First-principles data

compound & symmetry & system & method & result \\
\hline
Pt2Al3 & P-3m1 & +1.2% uniaxial strain along [0001] & SCAN & N(E) within ~0.2 eV of E$_{F}$ 0.164 states/eV per atom \\
NiCrSb$_{2}$ & P6$_{3}$/mmc & cell parameters taken from NiWSb$_{2}$ & LDA+SOC & N(E) within ~0.2 eV of E$_{F}$ 0.821 states/eV per atom; largest on-site spin moment 2.494 μB; magnitude of the largest atomic orbital magnetic moment 0.003 μB \\